We ran r2SCAN on FeAsTe (P21/c) and found that its field gradient Vzz (Te) is 13.2 ×10²¹ V/m² and its field gradient's asymmetry (Te) is 0.67.

We ran r2SCAN on YPdAuZn (R3m) and found that its resistivity times mean free path along worst axis is 19.4 ×10⁻¹⁶ Ω m².

When HfI2Cl2 (P2/c) is calculated with r²SCAN+rVV10, the electron effective mass is 3.10 m_e.

When K2CuNiO4 (Fdd2) is calculated with r²SCAN+U, the electrons per atom (filled shells, K 3p) is 6.0, the band centre from the valence band top (filled shells, K 3p) is -13.02 eV, the electrons per atom (filled shells, Cu 3d) is 9.0, the band centre from the valence band top (filled shells, Cu 3d) is -4.48 eV, the electrons per atom (filled shells, Ni 3d) is 8.0 and the band centre from the valence band top (filled shells, Ni 3d) is -3.39 eV.